With PBEsol, we obtain for YPb$_{3}$ (Pm$\bar{3}$m) (remark: without LO-TO splitting) a maximum zone-center phonon frequency (no LO-TO splitting) of 124 cm-1.
With PET-OMat-S (machine-learned potential), we obtain for TaMo$_{2}$CN$_{2}$ (P3m1) (remark: without LO-TO splitting) a maximum zone-center phonon frequency (no LO-TO splitting) of 696 cm-1.
Calculations on Y$_{3}$NbO$_{7}$ (Pnma) with MACE-MPA-0+D3(BJ) (machine-learned potential) (remark: without LO-TO splitting) yield a maximum zone-center phonon frequency (no LO-TO splitting) of 858 cm-1.
With PBEsol, we obtain for WCu$_{4}$ (I4/m) (remark: without LO-TO splitting) a maximum zone-center phonon frequency (no LO-TO splitting) of 250 cm-1.
Calculations on Be$_{3}$HgZn$_{3}$Te$_{7}$ (R3m) with SevenNet-0 (machine-learned potential) (remark: without LO-TO splitting) yield a maximum zone-center phonon frequency (no LO-TO splitting) of 434 cm-1.
With SevenNet-0 (machine-learned potential), we obtain for SrOsF$_{6}$ (R$\bar{3}$m) (remark: without LO-TO splitting) a maximum zone-center phonon frequency (no LO-TO splitting) of 572 cm-1.
Calculations on Zr$_{6}$Co$_{4}$Si$_{3}$Ge$_{3}$ (Amm2) with SevenNet-0 (machine-learned potential) (remark: without LO-TO splitting) yield a maximum zone-center phonon frequency (no LO-TO splitting) of 377 cm-1.
Calculations on FeRhIr4 (Amm2) with PET-OMat-S (machine-learned potential) (remark: without LO-TO splitting) yield a maximum zone-center phonon frequency (no LO-TO splitting) of 213 cm-1.